At the r²SCAN level, Si2CGe (space group P3m1) (at 8 GPa) shows a calculated bandgap of 0.00 eV. According to HSE03, tetragonal barium titanium oxide (under biaxial strain of -1.2% in the (001) plane) has a calculated bandgap of 3.01 eV. Measurements on unstrained BaTiO3 (perovskite, P4mm) find a band gap of 3.3 eV (approximate).